Compound  System  Functional  Remark  Result
H₃PO₄-mediated Si–N bond cleavage in the SiF₃-NHSiH₃ cluster model of SiN_x in water  2 further explicit waters, etchant at 1 mol/L, associative path  PBE0-D3(BJ)/SMD//B3LYP-D4  this method missed its lab check; in ωB97M-V/SMD it lies below a neighboring minimum, so is no barrier from that side  Gibbs energy of activation Δ‡G for TS1 measured from the isolated reactants (formation of the Si-O bond, 25 °C) 29.7 kJ mol⁻¹
acid hydrolysis of the Si–O bond in the SiO₂ cluster model Si(OH)₃-OSiH₃ by aqueous H₃O⁺  4 further explicit waters, etchant at 1 mol/L, associative path  ωB97M-V/SMD//B3LYP-D4  this method missed its lab check; in ωB97M-V/SMD it lies below a neighboring minimum, so is no barrier from that side; probably too high, as the hydronium must stay beside the bond  Gibbs energy of activation Δ‡G for TS1 measured from the isolated reactants (formation of the Si-O bond, 25 °C) 61.6 kJ mol⁻¹; ΔG of TS2 vs. separated reactants (H transfer, 25 °C) 80.9 kJ mol⁻¹
NH₃-facilitated splitting of the BF₂-OSi(OH)₃ cluster (borosilicate glass model) at its B-O linkage by a water molecule in aqueous medium  3 further explicit waters, etchant at 1 mol/L, associative path  LC-ωPBE-D3(BJ)/SMD//B3LYP-D4  this method missed its lab check; no saddle was found, so a constrained structure stands in for it; in ωB97M-V/SMD it lies below a neighboring minimum, so is no barrier from that side  Gibbs free energy of the first transition state (B-O bond formation and 2 H transfers) relative to the separated reactants at 25 °C 4.7 kJ mol⁻¹
splitting of the B–O bond of B(OH)₂-OSi(OH)₃ (a molecular model of borosilicate glass) on reaction with HF in water  no further explicit waters, etchant at 1 mol/L, associative path  ωB97M-V/C-PCM//B3LYP-D4  this method missed its lab check; in ωB97M-V/SMD it lies below a neighboring minimum, so is no barrier from that side  ΔG at 25 °C from the separated reactants to the first transition state (B–F bond formation with hydrogen transfer) 75.0 kJ mol⁻¹
the aqueous cleavage of the Si-N bond of Si(NH2)F2-NHSiH3 (a cluster model of silicon nitride) by F⁻ with NH4⁺  3 further explicit waters, etchant at 1 mol/L, its parts already together, associative path  ωB97M-V/SMD//B3LYP-D4  this method missed its lab check; the vibrations don't confirm a saddle  Gibbs energy of activation Δ‡G for TS1 measured from the isolated reactants (formation of the Si-F bond, 25 °C) 28.0 kJ mol⁻¹
the aqueous cleavage of the Si-O bond of Si(CH3)2-O in the ring Si(CH3)2O(SiH2O) (a cluster model of a low-k organosilicate) by water (helped by H3PO4)  3 further explicit waters, etchant at 1 mol/L, associative path  PBE0-D3(BJ)/SMD//B3LYP-D4  this method missed its lab check; in ωB97M-V/SMD it lies below a neighboring minimum, so is no barrier from that side  Gibbs energy of activation Δ‡G for TS1 measured from the isolated reactants (formation of the Si-O bond, 25 °C) 32.8 kJ mol⁻¹
scission of the silicon–oxygen bond in SiF₃-OGe(OH)₃ (a molecular model for the oxide of SiGe) by H₃PO₄ in water  3 further explicit waters, etchant at 1 mol/L, associative path  r²SCAN-D4/SMD//B3LYP-D4  this method missed its lab check  Gibbs energy of activation Δ‡G for TS1 measured from the isolated reactants (formation of the Si-O bond, 25 °C) 8.0 kJ mol⁻¹; free energy of intermediate 1 (adduct) at 25 °C with respect to the separated reactants -11.0 kJ mol⁻¹
Si-N bond breaking in silicon nitride (modeled by the cluster Si(NHSiH₃)₂F-NHSiH₃) by an aqueous etchant of HF plus H₃PO₄  3 further explicit waters, etchant at 1 mol/L, its parts already together, associative path  r²SCAN-D4/SMD//B3LYP-D4  this method missed its lab check; no saddle was found, so a constrained structure stands in for it  Gibbs energy of activation Δ‡G for TS1 measured from the isolated reactants (formation of the Si-F bond, 25 °C) 32.4 kJ mol⁻¹
hydrolytic splitting of the Ge–Ge bond of the Ge model cluster GeH(OH)₂-GeH₃ in water with the help of NH₃  3 further explicit waters, etchant at 1 mol/L, associative path  LC-ωPBE-D3(BJ)/SMD//B3LYP-D4  this method missed its lab check; in ωB97M-V/SMD it lies below a neighboring minimum, so is no barrier from that side  ΔG at 25 °C from the separated reactants to the first transition state (Ge–O bond formation with hydrogen transfer) 55.4 kJ mol⁻¹
the aqueous cleavage of the Si-C bond of SiF3-CH2Cl (a cluster model of a low-k film, as made or after a plasma) by F⁻  3 further explicit waters, etchant at 1 mol/L, associative path  PBE0-D3(BJ)/SMD//B3LYP-D4  this method missed its lab check; no saddle was found, so a constrained structure stands in for it  Gibbs energy of activation Δ‡G for TS1 measured from the isolated reactants (formation of the Si-F bond, 25 °C) 31.7 kJ mol⁻¹
the aqueous oxidation of the Si-Sb bond of Si(OH)3-SbH2 (a cluster model of antimony-doped silicon) by H2O2  3 further explicit waters, etchant at 1 mol/L, multistep oxidation  ωB97M-V/C-PCM//B3LYP-D4  this method missed its lab check; in ωB97M-V/SMD it lies below a neighboring minimum, so is no barrier from that side  ΔG at 25 °C from the separated reactants to the first transition state (Si–O bond formation with hydrogen transfer) 72.9 kJ mol⁻¹
Si–Ge bond oxidation reaction between Si(GeH₃)₂(OH)-GeH₃ (cluster representation of SiGe) and the aqueous H₂O₂/HCl system  3 further explicit waters, etchant at 1 mol/L, its parts already together, multistep oxidation  PBE0-D3(BJ)/SMD//B3LYP-D4  this method missed its lab check; in ωB97M-V/SMD it lies below a neighboring minimum, so is no barrier from that side  ΔG at 25 °C from the separated reactants to the first transition state (Si–O bond formation with hydrogen transfer) 58.4 kJ mol⁻¹
Si-Si bond-breaking attack of HF₂⁻(aq) on the Si(SiH₃)F₂-SiH₃ cluster model of silicon  1 further explicit water, etchant at 1 mol/L, associative path  DLPNO-CCSD(T)/CBS//B3LYP-D4 plus ωB97M-V/SMD solvation  this method missed its lab check; no saddle was found, so a constrained structure stands in for it; in ωB97M-V/SMD it lies below a neighboring minimum, so is no barrier from that side; with so few waters the separated reactants lie too high, so the etchant seems too reactive  ΔG at 25 °C from the separated reactants to the first transition state (Si–F bond formation with hydrogen transfer) 30.8 kJ mol⁻¹
aqueous oxidation of the Si-Sb bond of SiF3-SbH2 (a cluster model of antimony-doped silicon) by HO2⁻  3 further explicit waters, etchant at 1 mol/L, multistep oxidation  ωB97M-V/SMD//B3LYP-D4  this method missed its lab check; no saddle was found, so a constrained structure stands in for it  Gibbs energy of activation Δ‡G for TS1 measured from the isolated reactants (formation of the Si-O bond, 25 °C) 19.1 kJ mol⁻¹
Si-O bond-breaking step in wet etching of low-k OSG (modeled by the Si(OSiH₃)(CH₃)₂-OSiH₃ cluster) by aqueous F⁻  3 further explicit waters, etchant at 1 mol/L, associative path  ωB97M-V/SMD//B3LYP-D4  this method missed its lab check; no saddle was found, so a constrained structure stands in for it; in ωB97M-V/SMD it lies below a neighboring minimum, so is no barrier from that side  Gibbs energy of activation Δ‡G for TS1 measured from the isolated reactants (formation of the Si-F bond, 25 °C) 58.5 kJ mol⁻¹
oxidation by aqueous ClO⁻ of the Si-Si back bond of SiF-Si at a corner of an H-capped Si10 cluster ((111) model)  3 further explicit waters, etchant at 1 mol/L, multistep oxidation  ωB97M-V/C-PCM//B3LYP-D4  this method missed its lab check; the vibrations don't confirm a saddle  Gibbs energy of activation Δ‡G for TS1 measured from the isolated reactants (formation of the Si-O bond, 25 °C) 41.0 kJ mol⁻¹